amorphous In-Ga-Zn-O (In:Ga:Zn = 1:2:1), H on metal at interstitial H (charge -1) / LAK on r2SCAN geometries (remark: such values missed their lab check, which had only other elements; a learned potential made the glass; most sites include a lasting rearrangement of the glass; most sites probably have a lower form) / size of the quadrupole coupling C_Q of ²H (mean over 31 sites): 0.068 MHz / size of the quadrupole coupling C_Q of ²H (lowest of 31 sites): 0.032 MHz / size of the quadrupole coupling C_Q of ²H (highest of 31 sites): 0.105 MHz / scatter (1σ) of the size of the quadrupole coupling C_Q of ²H (over 31 sites): 0.016 MHz / size of the quadrupole coupling C_Q of ²H (mean over the 7 sites where it's bonded to 1 Ga): 0.078 MHz / size of the quadrupole coupling C_Q of ²H (mean over the 11 sites where it's bonded to 1 Ga and 1 Zn): 0.063 MHz
amorphous In-Ga-Zn-O (In:Ga:Zn = 2:1:2), hydroxyl's H at interstitial H (charge -1; with two electrons trapped on metals) / r2SCAN (remark: such values missed their lab check, which had only other elements; a learned potential made the glass; most sites may ionize in a larger cell; some sites aren't minima in HSE06; most sites include a lasting rearrangement of the glass; most sites are probably less stable than at charge +1) / size of the quadrupole coupling C_Q of ²H (mean over 30 sites): 0.234 MHz / size of the quadrupole coupling C_Q of ²H (lowest of 30 sites): 0.141 MHz / size of the quadrupole coupling C_Q of ²H (highest of 30 sites): 0.310 MHz / scatter (1σ) of the size of the quadrupole coupling C_Q of ²H (over 30 sites): 0.048 MHz / size of the quadrupole coupling C_Q of ²H (mean over the 3 sites where its O is bonded to 2 In): 0.262 MHz / size of the quadrupole coupling C_Q of ²H (mean over the 3 sites where its O is bonded to 2 In and 1 Ga): 0.198 MHz